Simulation summary

Ca2Ru2C3 in P2_1/c was studied in DFT (r2SCAN), where its average interband contribution to Im(ε) in the 800–2500 nm range equals 17.
CeTcSi in Pnma was studied in DFT (r2SCAN), where its avg. Bader vol. (Ce) equals 19.3 Å3, its avg. Bader vol. (Tc) equals 19.0 Å3 and its avg. Bader vol. (Si) equals 16.6 Å3.
Pr2US5 in Pnma was studied in DFT (r2SCAN), where its bulk-to-shear modulus ratio equals 1.88, its longitudinal wave velocity equals 4.63 km/s, its S-wave velocity V_S equals 2.58 km/s, its mean sound velocity v_m equals 2.88 km/s, its Debye temp. equals 300 K and its minimal lattice thermal conductivity (k_min) equals 0.67 W/m-K.
Tl2Ag2ThTe4 in C2/m was studied in r2SCAN+rVV10, where its thallium 6s occupation number per atom equals 1.9, its band center ε_6s − E_VBM of occupied Tl states equals -4.95 eV, its thallium 6p occupation number per atom equals 1.1, its silver 4d occupation number per atom equals 9.9, its band center ε_4d − E_VBM of occupied Ag states equals -4.12 eV and its thorium 6d occupation number per atom equals 2.5.
Within DFT (r2SCAN), WRhB in Cmcm is found to have a resistivity–mean free path product along the worst axis of 15.1 ×10⁻¹⁶ Ω m².
La2Ag2SnSi in P3m1 was studied in DFT (r2SCAN), where its rigidity modulus equals 37.2 GPa, its Young's modulus (Y) equals 94.7 GPa, its Poisson coefficient equals 0.27, its calculated density equals 7.00 g/cm³, its incompressibility K equals 64.4 GPa and its universal elastic anisotropy (A_U) equals 0.59.
Sb-121 Mossbauer data on AuSb2 in Pnnm was studied in r2SCAN+rVV10, where its chemical isomer shift of antimony with respect to InSb equals -2.21 mm/s, its eQV_zz(Sb) equals -2.07 mm/s, its principal EFG component V_zz at the Sb site equals 4.71 ×10²¹ V/m² and its quadrupole asymmetry parameter for antimony equals 0.91.
HfCuSi in Pnma was studied in DFT (r2SCAN), where its rigidity modulus equals 94.5 GPa, its Young's modulus (Y) equals 238 GPa, its Poisson coefficient equals 0.26, its calculated density equals 9.98 g/cm³, its incompressibility K equals 165 GPa and its universal elastic anisotropy (A_U) equals 0.20.
Cs2ZnSiO4 in Cmc2_1 was studied in DFT (r2SCAN), where its cell volume per atom equals 18 Å3/atom.
Ca6AuGa5 in Cmmm was studied in DFT (r2SCAN), where its shortest Ca–Ga bond length equals 3.11 angstrom and its shortest Ca–Au bond length equals 3.12 angstrom.
PaCoAu in Cmcm was studied in DFT (r2SCAN), where its principal EFG component V_zz at the Co site equals -7.88 ×10²¹ V/m², its quadrupole asymmetry parameter for cobalt equals 0.73, its unsigned quadrupole coupling constant (QCC) of Co equals 80.0 MHz and its highest nuclear quadrupole resonance frequency of cobalt equals 16.2 MHz.
Rb4OTe in Cmcm was studied in r2SCAN+rVV10, where its average Bader charge of Rb equals 0.75 e, its average Bader charge of O equals -1.49 e and its average Bader charge of Te equals -1.49 e.